trigonal Zn3ZrTi2N6 [#157], gap: HSE06, wavelength: 589, thickness: 500
functional: r²SCAN with independent particles and HSE06's gap, where absorption reaches 1 per μm
remark: by direct transitions alone, 0.37 eV above the indirect gap
absorption onset (α = 1 μm⁻¹): 2.92 eV

tetragonal Zn4Ga2Te5 [#141]
functional: r²SCAN+rVV10 with independent particles and HSE06's gap, where absorption reaches 1 per μm
remark: 0.80 eV above the gap
absorption onset (α = 1 μm⁻¹): 1.43 eV

monoclinic Cs8KYZr3Sb4As4 [#5]
functional: an independent-particle absorption spectrum (r²SCAN, shifted to HSE06's gap)
absorption onset (α = 1 μm⁻¹): 1.33 eV
IPA birefringence Δn(0) in the static limit: 0.533
polarization anisotropy of the absorption onset: 0.50 eV
static refractive index in the independent-particle approximation: 2.55
high-frequency dielectric constant ε_∞ in the independent-particle approximation: 6.52
maximum theoretical power conversion efficiency (PCE) of a solar absorber layer 100 nm thick: 22.6 %

LiLuMg18Se16S4 [P4/mmm]
functional: r²SCAN with independent particles and G0W0's gap, where absorption reaches 1 per μm
remark: 0.67 eV above the gap
absorption onset (α = 1 μm⁻¹): 4.35 eV

orthorhombic SiF2 [#63]
functional: r²SCAN with independent particles and HSE06's gap, where absorption reaches 1 per μm
absorption onset (α = 1 μm⁻¹): 3.06 eV

orthorhombic Ta2O3Cl3 [#38], gap: G0W0, wavelength: 419, thickness: 500
functional: r²SCAN with independent particles and G0W0's gap, where absorption reaches 1 per μm
remark: by direct transitions alone, 0.69 eV above the indirect gap
absorption onset (α = 1 μm⁻¹): 2.94 eV

monoclinic Ti2O3 [#9]
functional: r²SCAN+U with independent particles and r²SCAN+U's gap, where absorption reaches 1 per μm
remark: by direct transitions alone, 0.06 eV above the indirect gap
absorption onset (α = 1 μm⁻¹): 1.13 eV

orthorhombic Sr3Cu2O6 [#65]
functional: r²SCAN with independent particles and HSE06's gap, where absorption reaches 1 per μm
remark: by direct transitions alone, 0.37 eV above the indirect gap
absorption onset (α = 1 μm⁻¹): 2.16 eV

orthorhombic DyCuO3 [#62]
functional: r²SCAN+U+rVV10 with independent particles and r²SCAN+U+rVV10's gap, where absorption reaches 1 per μm
remark: by direct transitions alone, 0.15 eV above the indirect gap
absorption onset (α = 1 μm⁻¹): 1.24 eV

triclinic LiZn3AlO8H8Br4Cl2 [#1]
functional: r²SCAN+rVV10 with independent particles and HSE06's gap, where absorption reaches 1 per μm
remark: by direct transitions alone, 0.51 eV above the indirect gap
absorption onset (α = 1 μm⁻¹): 3.21 eV

orthorhombic Ca7Si3O [#63]
functional: an independent-particle absorption spectrum (r²SCAN, shifted to HSE06's gap)
absorption onset (α = 1 μm⁻¹): 0.22 eV
IPA birefringence Δn(0) in the static limit: 2.280
polarization anisotropy of the absorption onset: 0.40 eV
static refractive index in the independent-particle approximation: 4.50
high-frequency dielectric constant ε_∞ in the independent-particle approximation: 20.23
maximum theoretical power conversion efficiency (PCE) of a solar absorber layer 50 nm thick: 1.1 %

monoclinic K4Pr2Se2S5 [#3], gap: HSE06, wavelength: 589, thickness: 500
functional: r²SCAN with independent particles and HSE06's gap, where absorption reaches 1 per μm
remark: by direct transitions alone, 0.24 eV above the indirect gap
absorption onset (α = 1 μm⁻¹): 2.00 eV

orthorhombic LiSiB6 [#64], gap: HSE06, wavelength: 350, thickness: 500
functional: r²SCAN+rVV10 with independent particles and HSE06's gap, where absorption reaches 1 per μm
remark: by direct transitions alone, 0.54 eV above the indirect gap
absorption onset (α = 1 μm⁻¹): 2.89 eV

orthorhombic KUS3 [#62]
functional: r²SCAN with independent particles and HSE06's gap, where absorption reaches 1 per μm
remark: 0.40 eV above the gap
absorption onset (α = 1 μm⁻¹): 2.53 eV

CrTiTaO6 [P312], gap: HSE06, wavelength: 193, thickness: 500
functional: r²SCAN with independent particles and HSE06's gap, where absorption reaches 1 per μm
remark: by direct transitions alone, 0.07 eV above the indirect gap
absorption onset (α = 1 μm⁻¹): 3.65 eV

orthorhombic TiVO3 [#33]
functional: r²SCAN+U with independent particles and r²SCAN+U's gap, where absorption reaches 1 per μm
remark: by direct transitions alone, 0.12 eV above the indirect gap
absorption onset (α = 1 μm⁻¹): 0.98 eV